DFT results

compound & symmetry & case & theory & remark & result \\
\hline
aqueous cleavage of the Si-O bond of Si-OH at a corner of the cage Si4O6, whose other corners bear H (a cluster model of SiO2) by HF2⁻ & - & associative attack at 1 molar etchant, with 3 more water molecules included explicitly & PBE0-D3(BJ)/SMD//B3LYP-D4 & this method missed its lab check & relative Gibbs energy of TS1 (Si-F formation, 25 °C, separated reactants taken as zero) 36.2 kJ mol⁻¹; Gibbs free energy change from the free reactants to the second transition state (formation of the Si–F bond and 3 hydrogen transfers) at 25 °C 37.6 kJ mol⁻¹; Gibbs free energy of the second intermediate (adduct) relative to the separated reactants at 25 °C -14.0 kJ mol⁻¹; ΔG‡ for Si-O bond cleavage via TS3 measured from the separated reactants at 25 °C 12.1 kJ mol⁻¹ \\
BaTiO3 & P4mm, No. 99 & tetragonal perovskite, uniaxial tension along [101], other stresses relaxed & DFT-r2SCAN & in r2SCAN the structure is unstable, or nearly so, even before it's strained & Cauchy stress at 10% tensile strain 8.14 GPa; Cauchy stress at 12.5% tensile strain 8.97 GPa \\